Simulation summary

formula & symmetry & system & functional & remark & result \\
\hline
O interstitial in amorphous In-Ga-Zn-O (In:Ga:Zn = 1:4:1) & - & at a site where it rests at charge 0 as a peroxide ion, with O bonded to Ga at 1.96 Å, In at 2.28 Å, and O bonded to Ga at 1.97 Å, Ga at 2.11 Å, Fermi level at the conduction band minimum, against ½O2 & HSE06 & a learned potential made the glass; not checked against measurements, and a related check on crystals missed; a single hole may be bound too weakly; one site in one model & formation energy (charge -1) 0.42 eV \\
fully oxygen-covered TiN(111), with the O adatoms extending the N sublattice and a third of them carrying H & - & F atom (in F4S, which has no bond to the surface; bonded to S; accepting an H bond from O; one of 2 alike) of reacted SF6 (split into F4S (with no bond to the surface) and 2 × F (on Ti)), at a coverage of 1.08/nm² & PBEsol ΔSCF on r²SCAN+rVV10 geometries & not checked against measurements; an idealized termination; other products may be lower; a charge-transfer final state, so the main line may lie higher & core-level F 1s binding-energy shift (relative to F bonded to S in gaseous SF6, after adding the adsorbate-free surface's work function) -5.82 eV \\
non-crystalline InGaZnO₄ & - & O atom (bonded to 3 In and 1 Ga; 2.98 Å from the defect) at an O vacancy holding one H (charge +1; as H on metal; the missing O was bonded to 1 In, 1 Ga and 1 Zn; nearest metals In at 1.9 Å, Ga at 2.3 Å, Zn at 2.4 Å, In at 2.8 Å and In at 3.4 Å) & r2SCAN & not checked against measurements; a learned potential made the glass; without the cell's charged background, about 0.2 eV higher per unit of positive charge; with the core hole its sign may differ & initial-state O 1s binding-energy shift (relative to its element's mean in the defect-free film) 0.24 eV; initial-state O 1s binding-energy shift (relative to the same atom without the defect) 0.23 eV \\
cyclo[CH₂CH₂CH₂CH₂CHCH](ads) on Ru(10-15) & - & - & detailed balance with unit sticking on r²SCAN+rVV10//rev-vdW-DF2 & the same calculation in rev-vdW-DF2 missed its lab check on binding energies & log10 of the desorption rate constant in s⁻¹ (200 °C) -6.4; log10 of the desorption rate constant in s⁻¹ (300 °C) -2.3; log10 of the desorption rate constant in s⁻¹ (400 °C) 0.5 \\
amorphous TiO₂ surface with an OH density of 4.1 nm⁻² & - & reaction MoCl5 → MoCl4* + Cl* at a full inhibitor layer of acetic acid (bound by AcOH + OH* → C2H3O2* + H2O; 4.1 per nm²), less one molecule per cell,, surface cell area 1.46 nm², p = 10 Pa & transition-state theory on rev-vdW-DF2//r²SCAN+rVV10 & not checked against measurements; one patch of a glass that a learned potential made; the product can fall back, so it assumes a further step that takes 1 s; with estimated vibrations & log10 of the net rate per site in s⁻¹, ignoring competing reactions (250 °C) -8.7; log10 of the net rate per site in s⁻¹, ignoring competing reactions (400 °C) -9.9; log10 of the net rate per site in s⁻¹, ignoring competing reactions (550 °C) -10.7 \\
one N atom replacing one O atom in amorphous In-Ga-Zn oxide (In:Ga:Zn atomic ratio 1:3:2) & - & O site coordinated by two Ga (1.84, 2.01 Å) and two Zn (1.98, 2.16 Å) in the pristine host & HSE06 & a learned potential made the glass; not checked against measurements, and a related check on crystals missed; a single hole may be bound too weakly; one site in one model & effective correlation energy U -0.77 eV \\
gas-phase dissociative electron attachment e⁻ + SiCl2(SMe2) → SiCl(SMe2)⁻ + Cl & - & - & PBE0-D3(BJ)//ωB97X-D3(BJ) & not checked against measurements; a ground state's spin is unsure & thermochemical threshold energy at 0 K 3.58 eV \\
gaseous InF2Cl & - & - & ωB97M-V//r²SCAN+rVV10 & only r2SCAN+rVV10 has a lab check's verdict & dimerisation energy (per dimer, negative if bound) -2.10 eV \\
gaseous CH3CCl3 & - & name: 1,1,1-trichloroethane & CCSD(T)//ωB97X-D3(BJ) & - & vertical ionization energy 11.24 eV \\
4H-SiC:Ga (P63mc, 1.56% of C sites, [Ga] = 7.6×10²⁰ cm⁻³) & - & ordered neutral h-site dopants, 4 Si neighbors, undoped-host lattice (r2SCAN), site sym. 3m, w/o SOC & LAK on r²SCAN geometries & not checked against measurements; another form is close in energy, and other methods may prefer it & shift of the valence band edge on doping (aligned at the host's cores) -0.123 eV; spectral weight kept by the valence band edge 79 %; share of the valence band edge on Ga 1.2 %; spin splitting of the valence band edge (minority minus majority) 0.019 eV; shift of the conduction band edge on doping (aligned at the host's cores) -0.009 eV; spectral weight kept by the conduction band edge 97 % \\
one Cl atom replacing one O atom in amorphous In-Ga-Zn oxide (In:Ga:Zn atomic ratio 1:1:2) & - & O site, original bond lengths 1.88 Å (Ga) and 2.02, 2.07, 2.08 Å (Zn), Fermi energy at the CBM, relative to ½Cl₂ and ½O₂ & HSE06 & a learned potential made the glass; not checked against measurements; one site in one model; may include the glass's own relaxation & formation energy (charge +1) 1.85 eV \\
N-terminated rock-salt TaN(111) / C11b MoSi2(110) junction & - & stacking from bottom to top, 7:3 coincidence cell, strain ≤ 2.6%, close-packed rows rotated by 19° from one crystal to the next & r2SCAN & this method missed its lab check; an idealized interface & work of adhesion (between the lower TaN and the upper MoSi2) 1.08 J/m² \\
clean Si(100)-p(2×2) with buckled dimers & - & C atom (bonded to 3 H and C) of intact adsorbed EtOH, at a coverage of 0.85/nm² & r²SCAN ΔSCF on r²SCAN+rVV10 geometries & - & core-level C 1s binding energy (from the vacuum level of the adsorbate-free surface, calibrated to one measured line) 291.05 eV \\
low-k organosilicate glass (SiCOH) with a 2:3 CH3:Si ratio (Si₂₇C₁₈O₄₅H₅₄ supercell) & - & one N2 molecule, at the transition state in the bottleneck of one simulation cell, centered 1.9 Å from the nearest atom of the unperturbed glass, shortest contact N···H 2.29 Å & r²SCAN+rVV10 & the glass is a bond-switching model & harmonic wavenumber of the guest with the glass held still (highest mode) 2490 cm-1; harmonic wavenumber of the guest with the glass held still (2nd highest mode) 200 cm-1; harmonic wavenumber of the guest with the glass held still (3rd highest mode) 180 cm-1; harmonic wavenumber of the guest with the glass held still (4th highest mode) 140 cm-1; harmonic wavenumber of the guest with the glass held still (5th highest mode) 130 cm-1 \\
single gas-phase pair of neutral Li and Te atoms & - & lowest-energy state found, with respect to the isolated atoms & scalar-relativistic PBE0 & not checked against measurements & interaction energy (0.1 Å apart) 10378.1 eV; interaction energy (0.125 Å apart) 7169.8 eV; interaction energy (0.15 Å apart) 5239.8 eV; interaction energy (0.2 Å apart) 3120.0 eV; interaction energy (0.25 Å apart) 1991.0 eV; interaction energy (0.3 Å apart) 1320.8 eV \\
clean Cu(111) & - & reaction Hf(NEtMe)4 → Hf(NEtMe)3* + NEtMe* (Hf(NEtMe)4 = tetrakis(ethylmethylamido)hafnium) at a full inhibitor layer of 3-hexyne (bound by hexyne → C6H9* + ½ H2; 2.7 per nm²), less one molecule per cell,, 1.48 nm² supercell & r²SCAN+rVV10 & not checked against measurements; the inhibitors move aside, over an unknown barrier & transition-state energy (relative to the separated reactants) 1.10 eV; activation barrier (from the adsorbed state) 2.18 eV; shift of the transition-state energy by the inhibitor (inhibited less uninhibited surface, each at its best site) 2.62 eV; reaction energy (from the separated reactants to the adsorbed products) 0.40 eV \\
single gas-phase pair of neutral K and As atoms & - & lowest electronic state found, unrestricted calculation & scalar-relativistic r²SCAN & - & net number of unpaired spins (0.5 Å apart) 4; net number of unpaired spins (0.6 Å apart) 4; net number of unpaired spins (0.7 Å apart) 4; net number of unpaired spins (0.8 Å apart) 2; net number of unpaired spins (0.9 Å apart) 0.00; net number of unpaired spins (1 Å apart) 0.00 \\
hydroxylated α-Al2O3(0001), with 15.3 bridging OH per nm² & - & band of the O-H stretch of weakly hydrogen-bonded OH bonded to two Al (one mode per cell) at the reacting site after the step O-H* + HfI4 → O-HfI3* + HI, 1.4 nm² cell & r²SCAN+rVV10 & such values missed their lab check in r2SCAN+rVV10; the product may have lower forms & harmonic wavenumber 3748 cm-1; harmonic wavenumber with D in place of H 2730 cm-1 \\
MgO & Fm-3m & vacancy of Mg next to interstitial H, in its lowest form at each charge & DD-r²SCAN & not checked against measurements & transition level above valence band (+1/0) 1.28 eV; pressure coefficient of the transition level's height above the valence band (+1/0) -8 meV/GPa; pressure coefficient of the transition level's depth below the conduction band (+1/0) 73 meV/GPa \\
β-phase Si₃N₄ (0001) surface with areal densities of 6.0 OH/nm² and 6.0 NH/nm² & - & band of the O-H stretch of hydrogen-bonded OH bonded to Si (9 modes per cell), cell area 1.5 nm² & r²SCAN+rVV10 & such values missed their lab check in r2SCAN+rVV10 & harmonic wavenumber of the band's lowest mode 3600 cm-1; harmonic wavenumber of the band's highest mode 3617 cm-1; harmonic wavenumber (as seen by a field normal to the surface) 3600 cm-1; harmonic wavenumber (as seen by a field parallel to the surface) 3610 cm-1 \\
beta-gallium sesquioxide & C2/m, no. 12 & C–Ti defect pair (CO–TiGa), most stable configuration of each charge state & r2SCAN & not checked against measurements & relaxation volume (charge -1, Fermi level at the valence band top) 9.7 Å³; relaxation volume (charge -1, Fermi level at the conduction band bottom) 2.5 Å³; slope of the formation energy with tensile biaxial strain in the (001) plane (charge -1, Fermi level at the valence band top) -151 meV/%; slope of the formation energy with tensile strain under uniaxial stress along [100] (charge -1, Fermi level at the valence band top) -47 meV/% \\
water-solvated [Zr(C₂H₄NO₂)(OH)₃(H₂O)] complex & - & distorted octahedral, singlet, ligand bound by 1 amine N and 1 carboxyl O; ligand, in any protonation state: glycinate & ωB97M-V/SMD//B3LYP-D4 with no outer waters & - & HOMO energy -10.273 eV; LUMO energy (may be a diffuse state) 0.615 eV; continuum solvation energy -177.3 kJ/mol; dipole moment 12.74 D \\
a-In–Ga–Zn–O with cation ratio In:Ga:Zn = 5:1:6 & - & O atom (bonded to 2 In and 2 Zn at 2.01 to 2.12 Å), no defects, quench #4 & r2SCAN & such values missed their lab check; a learned potential made the glass; the sign means little, as η is near 1 & quadrupole coupling C_Q of ¹⁷O 1.17 MHz; field-gradient asymmetry η 0.95 \\
fluorinated (-111) face of monoclinic-phase HfO₂ carrying 18.3 fluorine atoms per square nanometer & - & N atom (bonded to 2 C and Si, and to Hf of the surface; one of 2 alike) of intact adsorbed SiMe2(NMe2)2, at a coverage of 0.76/nm² & r²SCAN+rVV10 & the surface is metastable, as it has a lower form; a bond of the surface opens & bond length N-C 1.49 Å; bond length N-Si 1.78 Å; bond length N-Hf (to the surface) 2.46 Å; height above the adsorbate-free surface's top heavy atom 1.8 Å \\
the aqueous oxidation of the Ge-Ge bond of GeH3-GeH3 (a cluster model of germanium) by peracetic acid & - & 3 further explicit waters, etchant at 1 mol/L, one-step oxidation & ωB97M-V/C-PCM//B3LYP-D4 & this method missed its lab check; probably too high, as this functional overestimates saddles with a long O-O bond & Gibbs energy of the transition state relative to the separated reactants (2 Ge-O bonds form, Ge-Ge breaks and O-O breaks, 25 °C) 163.2 kJ/mol \\
moly disilicide (MoSi₂) & I4/mmm, no. 139 & boron atoms randomly occupying silicon lattice sites, Si-site fraction 9%, overall site fraction 5.8/100 & PBEsol & - & typical distance from B to the nearest B 2.98 Å; typical distance from B to the nearest Mo 2.46 Å; typical distance from B to the nearest Si 2.44 Å; typical distance from Mo to the nearest Mo 3.14 Å; typical distance from Mo to the nearest Si 2.56 Å; typical distance from Si to the nearest Si 2.58 Å \\
SiH₃SiHSiH₃ adsorbed on a NiSi(111) surface terminated by nickel and silicon and already carrying 1.9 cyclopentadienyl ligands per square nanometer & - & surface cell area 1.54 nm² & rev-vdW-DF2 & this method missed its lab check on clean surfaces & formation energy (against SiH4(g) and H2(g)) -1.24 eV \\
4H-carborundum & P6₃mc, no. 186 & Cr-on-Si substitution (CrSi), 4H structure, hexagonal Si lattice site, charge-neutral, spin moment 2 μ_B per defect, 1×10²⁰ defects per cm³ & HSE06 (partly with r²SCAN force constants) + T-matrix and Boltzmann transport & the same calculation in r2SCAN missed its lab check; leaves out scattering by the defect's spin or reorientation; from a small supercell, whose images affect the defect strongly & mean phonon-defect scattering rate (2 THz) 0.13 ns⁻¹; mean phonon-defect scattering rate (3 THz) 0.78 ns⁻¹; mean phonon-defect scattering rate (4 THz) 3.3 ns⁻¹; mean phonon-defect scattering rate (6 THz) 90 ns⁻¹; mean phonon-defect scattering rate (8 THz) 120 ns⁻¹; mean phonon-defect scattering rate (12 THz) 63 ns⁻¹ \\
zincblende Ge₀.₅Si₀.₅ & - & F-on-Ge substitution (FGe) & DD-RSH-CAM & - & transition level above valence band (+1/0) 0.14 eV; transition level below conduction band (+1/0) 0.87 eV; transition level above valence band (0/-1) 0.41 eV; transition level below conduction band (0/-1) 0.60 eV \\
H/Ge(001)-(2×1) & - & reaction H* + H* → H2(g) (recombinative desorption) at the two atoms of one dimer (Ge-H and Ge-H), 2.56 nm² surface cell & HSE06-D3(BJ)//r²SCAN+rVV10 with a ωB97M-V cluster correction & r2SCAN+rVV10 missed its lab check on barriers & activation barrier 2.53 eV; reverse barrier (from the adsorbed products) 1.11 eV \\
layer of Br adatoms on Si-terminated ZrSi₂(021) (lattice parameters c < a < b) & - & surface cell area 0.92 nm² & harmonic free energies on RPBE//rev-vdW-DF2 & not checked against measurements; rough, and ignores reactions & equilibrium coverage (200 °C, under 10 Pa of Br2) 6.6 per nm²; equilibrium coverage (300 °C, under 10 Pa of Br2) 6.6 per nm²; equilibrium coverage (400 °C, under 10 Pa of Br2) 6.6 per nm² \\
second transition state in the aqueous oxidation of the Si-H bond of Si(AsH2)(SiH3)(OH)-H (a cluster model of silicon with arsenic) by HO2⁻ & - & 3 further explicit waters, etchant at 1 mol/L, multistep oxidation; at this point: H-O forms, Si-H breaks and O-O breaks & ωB97M-V/SMD//B3LYP-D4 & probably too high, as this functional overestimates saddles with a long O-O bond & Si-H Wiberg bond order (bond to the leaving group) 0.59; intrinsic atomic orbital charge on the central Si 1.04 e; intrinsic atomic orbital charge on the leaving H -0.12 e \\